| compound | system | theory | remark | result |
|---|---|---|---|---|
| glassy Ga$_2$O$_3$ | Ga atom (bonded to 5 O at 1.82 to 1.99 Å), no defects, quench #5 | HSE06 on r²SCAN geometries | such values missed their lab check; a learned potential made the glass | gallium-71 quadrupolar coupling C_Q 7.0 MHz |
| amorphous InGaZnO_x (In/Ga/Zn molar ratio 3/1/2) | Ga atom (bonded to 4 O; 3.89 Å from the defect) at an O vacancy holding two H (charge +2; as one H on metal and a hydroxyl; the missing O was bonded to 4 In; nearest metals In at 2.1 Å, In at 2.3 Å, In at 2.3 Å, In at 2.6 Å and Ga at 3.5 Å) | HSE06 on r²SCAN geometries | such values missed their lab check; a learned potential made the glass | gallium-71 quadrupolar coupling C_Q 12.0 MHz |
| amorphous Ga-Zn-O with Ga:Zn = 5:1 | Ga atom (bonded to 4 O; 3.82 Å from the defect) at interstitial H (charge -1; as a hydroxyl; nearest metals Ga at 2.3 Å, Ga at 2.5 Å, Ga at 2.6 Å, Zn at 2.7 Å and Ga at 2.9 Å) | r2SCAN | such values missed their lab check; a learned potential made the glass; metals trap two of the electrons | gallium-71 quadrupolar coupling C_Q -11.3 MHz; EFG asymmetry parameter η 0.13 |
| amorphous Ga-Zn-O with Ga:Zn = 2:1 | Ga atom (bonded to 4 O; 2.94 Å from the defect) at an O vacancy holding one H (charge +1; as H on metal; the missing O was bonded to 3 Ga; nearest metals Ga at 1.8 Å, Ga at 1.9 Å, Ga at 2.9 Å, Ga at 3.5 Å and Zn at 3.5 Å) | HSE06 on r²SCAN geometries | such values missed their lab check; a learned potential made the glass | gallium-71 quadrupolar coupling C_Q 27.5 MHz |
| amorphous InGaZnO_x (In/Ga/Zn molar ratio 1/3/6) | Ga atom (bonded to 5 O; to 4 O without the defect; 3.30 Å from the defect) at interstitial H (charge +1; as a hydroxyl; nearest metals Zn at 2.3 Å, Zn at 2.4 Å, Zn at 2.5 Å, Zn at 2.6 Å and In at 2.8 Å) | HSE06 on r²SCAN geometries | such values missed their lab check; a learned potential made the glass; includes a lasting rearrangement of the glass | gallium-71 quadrupolar coupling C_Q -15.6 MHz |
| amorphous InGaZnO_x (In/Ga/Zn molar ratio 1/4/1) | Ga atom (bonded to 4 O; 3.60 Å from the defect) at an O vacancy (charge 0; the missing O was bonded to 3 Ga; nearest metals Ga at 1.4 Å, Ga at 1.7 Å, Ga at 2.4 Å, Ga at 3.5 Å and In at 3.6 Å) | r2SCAN | such values missed their lab check; a learned potential made the glass | gallium-71 quadrupolar coupling C_Q -17.9 MHz; EFG asymmetry parameter η 0.35 |
| amorphous In-Ga-O with In:Ga = 2:1 | Ga atom (bonded to 4 O; to 5 O without the defect; 2.29 Å from the defect) at an O vacancy holding one H (charge +1; as H on metal; the missing O was bonded to 3 In and 1 Ga; nearest metals In at 2.2 Å, In at 2.2 Å, In at 2.2 Å, Ga at 2.3 Å and Ga at 4.0 Å) | LAK on r²SCAN geometries | such values missed their lab check; a learned potential made the glass | gallium-71 quadrupolar coupling C_Q 20.8 MHz |
| amorphous In-Ga oxide (In:Ga = 1:5) | Ga atom (bonded to 4 O; 3.68 Å from the defect) at interstitial H (charge -1; as a hydroxyl; nearest metals Ga at 2.2 Å, Ga at 2.4 Å, In at 2.7 Å, In at 3.0 Å and Ga at 3.2 Å) | r2SCAN | such values missed their lab check; a learned potential made the glass; metals trap two of the electrons, and in HSE06 such forms are almost never as stable as charge +1; includes a lasting rearrangement of the glass | gallium-71 quadrupolar coupling C_Q 15.9 MHz; EFG asymmetry parameter η 0.81 |